According to SevenNet-0 (machine-learned potential), GaCu$_2$Zr [No. 225] (-1.5% [111] uniaxial strain) has a min. optical phonon freq. at Γ (imag. as negative) of 106.4 cm^-1.
According to r2SCAN+D3(BJ), Sn$_2$S$_2$SeTe [No. 156] has a calculated VBM–CBM gap of 0.00 eV.
At the DFT-PBEsol level, TiZnCu$_2$S$_2$Se$_2$ [No. 42] shows a formation energy from the elements of -0.66 eV/atom.
According to DFT-PBEsol, MgCd2Se3 [Cmc21] (-2% biaxial strain in the (001) plane) has a cell volume per atom of 26.8 Å³ per atom.
At the DFT-PBEsol level, Si$_4$C$_3$Ge [No. 25] (remark: without LO-TO splitting) shows a highest-frequency Γ mode without LO–TO splitting of 798 cm^-1.
At the MS-B86bl level, Rh$_4$W [No. 139] shows a formation energy from the elements of -0.08 eV/atom.
At the HISS level, TaNbCS2 [C2/m] shows a calculated VBM–CBM gap of 0.00 eV.
At the DFT-PBEsol level, Rb2Li2ZnCdSe4 [C222] (remark: without LO-TO splitting) shows a highest-frequency Γ mode without LO–TO splitting of 369 cm^-1.
At the hybrid DFT (HSE06) level, Al$_3$P$_2$As [No. 44] shows a calculated VBM–CBM gap of 2.17 eV.
At the DFT-PBEsol level, NiRuMo$_2$ [No. 123] shows a Debye temperature (elastic) of 488.9 K.
At the DFT-PBEsol level, RuLuNaH$_6$ [No. 216] (remark: without LO-TO splitting) shows a highest-frequency Γ mode without LO–TO splitting of 1867 cm^-1.
At the r2SCAN+D3(BJ) level, GaAuSSe [No. 160] shows a formation energy from the elements of -0.14 eV/atom.